DFT results

Formula; System; Method; Remark; Standard deviation over sites at the top of the valence band of the formation energy (charge +2) [eV]
peroxo species hosting self-trapped holes (charge state +2) in amorphous In-Ga-Zn-O (cation composition 3:1:2); Fermi level at the conduction band minimum, against the perfect film; DFT-r2SCAN; "a learned potential made the glass; not checked against measurements, and a related check on crystals missed"; 0.33
peroxo species hosting self-trapped holes (charge state +2) in amorphous In-Ga-Zn-O (cation composition 3:2:1); Fermi level at the conduction band minimum, against the perfect film; DFT-HSE06; "a learned potential made the glass; not checked against measurements, and a related check on crystals missed"; 0.34
peroxo species hosting self-trapped holes (charge state +2) in reduced-density a-InGaZnO₄ (5.53 g/cm³); Fermi level at the conduction band minimum, against the perfect film; HISS; "a learned potential made the glass; not checked against measurements, and a related check on crystals missed"; 0.36
amorphous indium zinc oxide (In:Zn = 1:5) with self-trapped holes forming a peroxide defect of charge +2; Fermi level at the conduction band minimum, against the perfect film; HISS; "a learned potential made the glass; not checked against measurements, and a related check on crystals missed"; 0.43
self-trapped hole center in a-Ga₂O₃ (peroxide configuration, q = +2); Fermi level at the conduction band minimum, against the perfect film; DD-PBE0; "a learned potential made the glass; not checked against measurements, and a related check on crystals missed"; 0.44